crystal & symmetry & case & functional & remark & result \\
\hline
free-standing ZrO2 slab (parent phase: polar orthorhombic Pca21, orientation: (011), cation layers: 8) & - & polar c axis, 38 Å² surface cell with 4 H2O adsorbed per face and 1 H⁺ moved from the P+ face to the P− face & r²SCAN on r²SCAN+rVV10 geometries & not checked against measurements; some molecules are loosely bound and turn easily; sensitive to the arrangement of H & vacuum level difference between the polar faces (positive minus negative) 1.32 eV \\
α-cristobalite SiO2(101) with 4.9 single silanols per nm² & - & reaction Zn-O-H* + LaCp3 → Zn-O-La(C5H5)2* + CpH (next cycle's ligand exchange; following O-H* + ZnMe2 → O-ZnMe* + CH4 and then O-ZnMe* + H2O → O-Zn(OH)* + CH4; the grafted Zn is bonded to one O and one OH of the surface), 1.63 nm² cell & rev-vdW-DF2//r²SCAN+rVV10 & not checked against measurements; includes a rearrangement of the surface; other bonds change too & initial-state adsorption energy ΔE_ads (negative if energetically favourable) -1.40 eV \\
beta-Ga2O3 & C2/m & Zr on Ga's site next to a vacancy of Ga, on the Ga site with 4 O neighbours at a mean 1.84 Å and the Ga site with 4 O neighbours at a mean 1.84 Å, net spin 1 μB at charge +1 and 2 μB at charge 0, in a metastable form at charge +1 & DD-r²SCAN & it has rearranged away from the named sites; one charge is never the lowest (negative U); may be a broken-symmetry spin state; its two charges lie on unlike sites; from an extrapolated curve; such barriers missed their lab check, and real ones can be far lower & classical activation energy for electron capture at charge +1, from the CC diagram 1.23 eV; non-radiative electron-capture barrier by Marcus theory, starting from charge state +1 1.75 eV \\
4H-SiC & P63mc & Os on Si's site, 4H polytype, charge +1, spin 1/2, on the quasi-cubic site of Si, about Cs symmetry, nucleus: Si with 4 C at 1.88 to 1.90 Å, 3.15 Å from the atom with the most spin & DD-PBE0 on HSE06 geometries & the isotropic part lacks core polarization & ²⁹Si isotropic hyperfine coupling constant 3.24 MHz; axial component b of the ²⁹Si hyperfine tensor (A∥ = a + 2b) -0.33 MHz \\